Simulation summary

When 4-atom Ta cluster on the Pt(111) surface (minimum-energy configuration found, non-reacted with the surface) is calculated with RPBE (remark: the same calculation in r2SCAN+rVV10 missed its lab check; rests on an intact structure that is metastable against reacting with the surface), the cluster binding energy per atom vs. separated adatoms on the surface (positive = bound) is -0.51 eV, the reaction energy for cluster(N) → cluster(N−1) + isolated adatom, all adsorbed is -0.36 eV, the E/atom above the bulk metal is 0.53 eV, the mean adsorption energy per atom relative to free atoms (positive = exothermic) is 6.94 eV and the binding energy relative to separate adsorbed clusters of 2 and 2 atoms (positive if bound) is -0.17 eV.